Calculated properties

[PBEsol, for the best-conducting or the mean polarisation] intermetallic Pd₂InAl (No. 123), wavelength: 555, thickness: 200 (remark: above a zero of ε1 at 2.25 eV that is too damped to count): energy of the lowest-lying plasmon mode for the most conducting or the mean polarization = 13.89 eV